Calculated properties

crystal  symmetry  system  theory  remark  substitution energy [eV]
ordered Sn0.75Ge0.25O2  C2/m  In incorporated on the Sn sublattice (site 1 of 2), 1 in 12  PBEsol  -  2.20
A15 Ti3Ir  Pm-3n  Pd substituting for Ir, 1 in 8  MACE-MPA-0 (machine-learned potential)  -  0.95
CuAlGe2P4  I-4  Si incorporated on the Al sublattice, 1 in 4  LDA  doubtful: it includes the strain energy of another functional's geometry  1.26
ordered W0.5Mo0.5SeTe  P-6m2  Ta incorporated on the W sublattice, 1 in 4  LDA  doubtful: it includes the strain energy of another functional's geometry  -0.98
LiAc4HgGe2  R-3m  Zn incorporated on the Hg sublattice, 1 in 4  r2SCAN  -  0.42
Ga2AlN2As  P3m1  Cd incorporated on the Al sublattice, 1 in 4  PET-MAD-S 1.6 (machine-learned potential)  -  2.38
ordered In0.4Al0.6Sb0.4As0.6  Cm  Si incorporated on the Sb sublattice (next to 1 Al and 3 In), 1 in 6  LDA  doubtful: it includes the strain energy of another functional's geometry  0.68
SiGe5C6  P31m  B incorporated on the C sublattice (site 2 of 3), 1 in 18  r2SCAN  -  1.12
WSiC2  P6_3mc  Ga incorporated on the Si sublattice, 1 in 8  PBEsol  -  1.21
HfSiC2  P3m1  Al incorporated on the Si sublattice (site 2 of 2), 1 in 8  vdW-DF-cx  doubtful: it includes the strain energy of another functional's geometry  1.04
B2 MgSc  Pm-3m  Li incorporated on the Mg sublattice, 1 in 16  r2SCAN  -  0.61
ordered In0.5Ga0.5N  R3m  Pb incorporated on the Ga sublattice, 1 in 7  LDA  doubtful: it includes the strain energy of another functional's geometry  2.69
2H-AlN  -  In incorporated on the Al sublattice, 1 in 18  PET-OMat-S (machine-learned potential)  -  3.56
Al6AsP2Sb3  Cm  Sn substituting for As, 1 in 4  revPBE+D3(BJ)  doubtful: it includes the strain energy of another functional's geometry  1.44
Nb  I4/mmm  substitutional W impurity, under +1.5% of biaxial strain in the (001) plane, 1 in 32  PET-OMat-S (machine-learned potential)  -  0.00
TiS2  -  Sb incorporated on the Ti sublattice in a sheet, 1 in 12  PBE  doubtful: it includes the strain energy of another functional's geometry  3.90